Calculated properties

With PET-OMat-S (machine-learned potential), we obtain for SiGe (P-6m2, #187) (uniaxial [11-20] strain of +1.6%) a lowest optical phonon at the zone centre (negative if imaginary) of 51.20 cm⁻¹.